DFT results

gallium nitride, point defect P_Ga, charge +2, atom: Ga with 4 N at 1.92 to 2.07 Å, 3.2 Å from the defect; r2SCAN meta-GGA; Bader charge of Ga (ground state) 1.62 e; change in the Bader charge of Ga (from the perfect crystal) 0.01 e
IGZO [P2/m, No. 10], N_O–V_O pair, Ga and Zn ordered in rows, charge +1, on the O site with 2 Ga at 1.88 to 2.15 Å and 2 Zn at 1.97 Å; r2SCAN meta-GGA; Bader charge of Ga (mean over 2 atoms 1.7 Å from the defect's centre) 1.77 e; Bader charge of O (mean over 2 atoms 2.6 Å from the defect's centre) -1.29 e; Bader charge of O (one atom 2.8 Å from the defect's centre) -1.31 e; Bader charge of O (one atom 2.9 Å from the defect's centre) -1.31 e; Bader charge of Zn (mean over 2 atoms 2.9 Å from the defect's centre) 1.28 e; Bader charge of Zn (mean over 2 atoms 3.0 Å from the defect's centre) 1.27 e
monoclinic gallium(III) oxide, C_O–C_O pair, charge +2, on the O site with 3 Ga at 1.84 to 1.94 Å; r2SCAN meta-GGA (remark: leaves out electrons in basins with no nucleus); Bader charge of Ga (one atom 2.1 Å from the defect's centre) 1.81 e; Bader charge of Ga (one atom 2.5 Å from the defect's centre) 1.82 e; Bader charge of O (one atom 2.7 Å from the defect's centre) -1.28 e; Bader charge of Ga (mean over 2 atoms 2.7 Å from the defect's centre) 1.95 e; Bader charge of O (mean over 2 atoms 2.8 Å from the defect's centre) -1.29 e; Bader charge of O (one atom 3.3 Å from the defect's centre) -1.30 e
W [Im-3m], Ga on W's site at the coherent twin boundary on (112); r2SCAN meta-GGA; Bader charge of Ga (on the site nearest the fault plane) -0.04 e; distance from Ga to its nearest atom (on the site nearest the fault plane) 2.768 Å; Bader charge of Ga (far from the fault) -0.04 e; distance from Ga to its nearest atom (far from the fault) 2.771 Å; relaxation volume (far from the fault) -1.3 Å³